DFT results

| Compound | Symmetry | Method | Remark | B<sub>0</sub> [GPa] |
|---|---|---|---|---|
| Li2TlAs | Fm-3m | MACE-MPA-0 (machine-learned potential) | - | 41 |
| GaBiSe | P21/m | rVV10 | - | 21 |
| orthorhombic InAlZnO<sub>4</sub> | Imma, No. 74 | SevenNet-0 (machine-learned potential) | - | 155 |
| cubic LaKSi<sub>2</sub>O<sub>6</sub> | Fm-3m, No. 225 | DFT-PBEsol | - | 229 |
| monoclinic In<sub>3</sub>Hg<sub>3</sub>AsP<sub>2</sub>Se<sub>3</sub> | Cm, No. 8 | PET-OMat-S (machine-learned potential) | - | 46 |
| Ca4Sc4Ga2O13 | I-42m | DFT-PBEsol | - | 81 |
| orthorhombic AuMgRbSe<sub>2</sub> | Cmme, No. 67 | PET-OMAD-S (machine-learned potential) | - | 22 |
| GaSbO4 | P2/c | MACE-MPA-0 (machine-learned potential) | - | 181 |
| hexagonal TiHf<sub>2</sub>N | P6<sub>3</sub>/mmc, No. 194 | DFT-PBEsol | - | 156 |
| tetragonal GaPd<sub>6</sub>Nb | P4/mmm, No. 123 | MACE-MPA-0 (machine-learned potential) | - | 179 |
| rhombohedral Pt<sub>3</sub>S<sub>4</sub>O<sub>2</sub> | R3, No. 146 | SevenNet-0+D3(BJ) (machine-learned potential) | - | 77 |
| monoclinic TlFrIBr | P2/m, No. 10 | PET-MAD-S 1.6 (machine-learned potential) | doubtful: it relaxed to a cell whose proportions differ from the given one's by over 8% | 12 |
| Ta2NbGe6 | C222 | SevenNet-l3i5 (machine-learned potential) | - | 144 |
| tetragonal PbSn | P4/mmm, No. 123 | PET-OMAD-S (machine-learned potential) | - | 48 |
| monoclinic VNbMgO<sub>2</sub>F<sub>8</sub> | Cm, No. 8 | SevenNet-l3i5+D3(BJ) (machine-learned potential) | - | 25 |
| tetragonal GaIn<sub>2</sub>PSb<sub>2</sub> | P-4m2, No. 115 | DFT-PBEsol | - | 52 |